Simulation summary

double perovskite strontium aluminum tantalate, substitutional Sc on the Ta site, 1 in 4 by r2SCAN -> lattice constant a 7.815 angstrom, average distance from the dopant site to its 6 nearest neighbors 2.063 angstrom, per-atom volume change ΔV/V_0 1.091 %